First-principles data

The reaction Al* + F* + C2H6(g) → Al(C2H5)* + HF(g) at a top Al atom (originally bonded to 3 F and 3 O) on fluorinated α-Al2O3(0001), with 10.2 F per nm² (in a rebuilt form of the surface, 1.37 nm² cell) was studied in r2SCAN+rVV10 (remark: not checked against measurements; a state may be metastable; the starting site has a lower form; the surface has many rebuilt forms, and lower ones may exist), where its reaction energy ΔE for taking up the ligand equals 1.93 eV.

Within rev-vdW-DF2//r2SCAN+rVV10, the reaction Al(NMe2)2* + F* + HNMe2(g) → Al(NMe2)3* + HF(g) at a top Al atom (originally bonded to 5 F) on amorphous-phase AlF3 (1.39 nm² cell) (remark: not checked against measurements; one site of one small amorphous model) is found to have a reaction energy ΔE for taking up the ligand of 1.35 eV.

Within rev-vdW-DF2//r2SCAN+rVV10, the reaction Sn* + F* + CH4(g) → Sn(CH3)* + HF(g) at a top Sn atom (originally bonded to 5 O and 1 F) on fluorinated rutile SnO2(110), with 9.3 F per nm² (1.29 nm² cell) (remark: not checked against measurements; a state may be metastable; sensitive to the slab's thickness) is found to have a reaction energy ΔE for taking up the ligand of 0.38 eV.

Within rev-vdW-DF2//r2SCAN+rVV10, the reaction Hf* + CH3COOH(g) → Hf(CH3COO)* + H* (on O) at a top Hf atom (originally bonded to 5 O) on clean amorphous HfO2 surface (1.19 nm² cell) (remark: not checked against measurements; one patch of a glass that a learned potential made) is found to have a reaction energy ΔE for taking up the ligand of -2.55 eV.

Within HSE06-D3(BJ)//r2SCAN+rVV10, the reaction La* + N2H4(g) → La(N2H4)* at a top La atom (originally bonded to 9 F) on LaF3(0001) (1.33 nm² cell) (remark: not checked against measurements) is found to have a reaction energy ΔE for taking up the ligand of -1.07 eV.

Within ωB97M-V//r2SCAN+rVV10, the reaction Ga* + F* + HNMe2(g) → Ga(NMe2)* + HF(g) at a top Ga atom (originally bonded to 3 F and 2 O) on fluorinated (010)-oriented beta-phase Ga2O3, fluorine areal density 11.6×10¹⁴ cm⁻² (1.37 nm² cell) (remark: not checked against measurements; the surface is metastable, as it has a lower form) is found to have a reaction energy ΔE for taking up the ligand of -0.54 eV.

Within HSE06-D3(BJ)//r2SCAN+rVV10, the reaction In(SCH3)2* + CH3SH(g) → In(SCH3)3* + H* (on O) at a top In atom (originally bonded to 5 O) on bare bixbyite-type In2O3(111) (1.78 nm² cell) (remark: not checked against measurements; a state may be metastable) is found to have a reaction energy ΔE for taking up the ligand of -1.34 eV.

Within ωB97M-V//r2SCAN+rVV10, the reaction Al* + F* + SiBr4(g) → AlBr* + SiFBr3(g) at a top Al atom (originally bonded to 4 F and 2 O) on amorphous AlOF (in a rebuilt form of the surface, 1.39 nm² cell) (remark: not checked against measurements; one site of one small amorphous model) is found to have a reaction energy ΔE for taking up the ligand of -0.38 eV.

The reaction Zr(Me2amd)2* + F* + H(Me2amd)(g) → Zr(Me2amd)3* + HF(g) (Me2amd = N,N'-dimethylacetamidinate) at the added Zr atom (originally bonded to 6 F) on β-ZrF4(100) with one added ZrF4 unit (1.54 nm² cell) was studied in RPBE//r2SCAN+rVV10 (remark: not checked against measurements; a state may be metastable), where its reaction energy ΔE for taking up the ligand equals 1.06 eV.

Within RPBE//r2SCAN+rVV10, the reaction Zn* + F* + SiH4(g) → ZnH* + SiH3F(g) at a top Zn atom (originally bonded to 4 F and 1 O) on fluorinated ZnO(10-10) in the wurtzite structure, 11.9×10¹⁴ F/cm² (1.34 nm² cell) (remark: not checked against measurements; a state may be metastable; the surface is metastable, as it has a lower form) is found to have a reaction energy ΔE for taking up the ligand of -0.25 eV.

Within rev-vdW-DF2//r2SCAN+rVV10, the reaction In(py)* + pyridine(g) → In(py)2* (py = pyridine) at a top In atom (originally bonded to 6 F) on InF3(01-12) (1.17 nm² cell) (remark: not checked against measurements; a state may be metastable; crowded by its periodic images) is found to have a reaction energy ΔE for taking up the ligand of -0.79 eV.

The reaction HfCl* + F* + SiCl4(g) → HfCl2* + SiFCl3(g) at a top Hf atom (originally bonded to 6 F) on amorphous-phase HfF4 (1.39 nm² cell) was studied in rev-vdW-DF2//r2SCAN+rVV10 (remark: not checked against measurements; one site of one small amorphous model), where its reaction energy ΔE for taking up the ligand equals -0.22 eV.

Within r2SCAN+rVV10, the reaction Hf(hfac)2* + F* + Hhfac(g) → Hf(hfac)3* + HF(g) at a top Hf atom (originally bonded to already come out onto the surface, 6.3 Å from its site, and has 6 F) on fluorinated monoclinic HfO2(-111), with 18.3 F per nm² (in a rebuilt form of the surface, 1.31 nm² cell) (remark: not checked against measurements; crowded by its periodic images; the surface has many rebuilt forms, and lower ones may exist; the surface is metastable, as it has a lower form) is found to have a reaction energy ΔE for taking up the ligand of 0.37 eV.

Within RPBE//r2SCAN+rVV10, the reaction ZrH2* + F* + H2(g) → ZrH3* + HF(g) at a top Zr atom (originally bonded to 6 F) on β-phase ZrF4(100) (1.54 nm² cell) (remark: not checked against measurements) is found to have a reaction energy ΔE for taking up the ligand of 2.19 eV.

Within ωB97M-V//r2SCAN+rVV10, the reaction La(OCH3)* + CH3OH(g) → La(OCH3)2* + H* (on O) at a top La atom (originally bonded to 6 O) on unfunctionalized hexagonal La2O3(0001) (1.20 nm² cell) (remark: not checked against measurements) is found to have a reaction energy ΔE for taking up the ligand of -1.43 eV.

The reaction Ti* + Hacac(g) → Ti(acac)* + H* (on O) at a top Ti atom (originally bonded to 5 O) on clean TiO2(110) (rutile) (1.15 nm² cell) was studied in HSE06-D3(BJ)//r2SCAN+rVV10 (remark: not checked against measurements; sensitive to the slab's thickness), where its reaction energy ΔE for taking up the ligand equals -2.29 eV.

The reaction Co(hfac)* + Cl* + Hhfac(g) → Co(hfac)2* + HCl(g) at a top Co atom (originally bonded to 5 Cl) on CoCl2(10-14) (1.49 nm² cell) was studied in RPBE//r2SCAN+rVV10 (remark: not checked against measurements; crowded by its periodic images), where its reaction energy ΔE for taking up the ligand equals 1.09 eV.

The reaction ZnI* + F* + HI(g) → ZnI2* + HF(g) at a top Zn atom (originally bonded to 5 F) on ZnF2(110) (1.65 nm² cell) was studied in r2SCAN+rVV10 (remark: not checked against measurements; a state may be metastable), where its reaction energy ΔE for taking up the ligand equals -0.19 eV.